Task: estimate the HSE06 on r2SCAN+rVV10 geometries result for zinc- and oxygen-doped cubic rocksalt Al0.75Sc0.25N (2.08% of cation sites and 2.08% of anion sites, respectively) (fully relaxed, single Al35Sc12ZnN47O SQS) (remark: not checked against measurements).
Answer: VBM relative to wurtzite, aligned at the anions 0.95 eV and conduction band minimum relative to that of the wurtzite phase, anion-aligned -0.64 eV

Task: estimate the HSE06 on r2SCAN+rVV10 geometries result for zinc blende GaN with Ti on 12.5% of the cation sites and compensating vacancies on 4.17% of the cation sites (stress-free, one quasi-random Ga40Ti6N48 cell) (remark: not checked against measurements).
Answer: VBM relative to wurtzite, aligned at the anions 0.03 eV and conduction band minimum relative to that of the wurtzite phase, anion-aligned -0.15 eV

Q: What does HSE06 on r2SCAN+rVV10 geometries give for Al0.75Sc0.25N in the flat-layer P6_3/mmc-type hexagonal structure (planarity imposed), 4.17% of cation sites occupied by Y (fully relaxed, single Al34Sc12Y2N48 SQS) (remark: not checked against measurements)?
A: The VBM relative to wurtzite, aligned at the anions is 1.31 eV and the conduction band minimum relative to that of the wurtzite phase, anion-aligned is -0.42 eV.

Q: What does HSE06 on r2SCAN+rVV10 geometries give for Al0.67Sc0.33N in the zinc blende structure with titanium occupying 4.17% of the cation sites and carbon 4.17% of the anion sites (fully relaxed, single Al30Sc16Ti2C2N46 SQS) (remark: not checked against measurements)?
A: The VBM relative to wurtzite, aligned at the anions is -0.14 eV and the conduction band minimum relative to that of the wurtzite phase, anion-aligned is -0.60 eV.